First-principles data

formula & space group & functional & result \\
\hline
LaNiAuAl$_2$ & P4/nmm, No. 129 & DFT-r2SCAN & electrons per atom (filled shells, La 5d) 2.2; band centre from the Fermi level (filled shells, La 5d) -2.47 eV; electrons per atom (filled shells, La 4f) 0.2; band centre from the Fermi level (filled shells, La 4f) -1.82 eV; electrons per atom (filled shells, Ni 3d) 8.9; band centre from the Fermi level (filled shells, Ni 3d) -1.93 eV \\
Rb2NiPd2S4 & Fmmm & DFT-r2SCAN & distance to the next valence band 0.00 eV \\
Zr$_3$Ir$_2$AuZn$_3$ & P$\bar{6}$2m, No. 189 & DFT-r2SCAN & interband ε2 (0.5 eV) 121; interband ε2 (0.75 eV) 66; interband ε2 (1 eV) 28; interband ε2 (1.25 eV) 19; interband ε2 (1.5 eV) 16; interband ε2 (2 eV) 24 \\
HgNiOsO$_6$ & P312, No. 149 & r2SCAN+U & net magnetic moment 0.00 μB per atom \\